Simulation summary

We ran r²SCAN on Ba on Ga's site in GaAl3P4 (space group P-43m) (an ordered alloy) (remark: this charge state isn't settled) and found that its nearest-neighbour distance dNN of Ba (neighbour: P), charge +1 is 2.80 Å and its off-centre displacement of the Ba atom at charge +1 is 0.83 Å.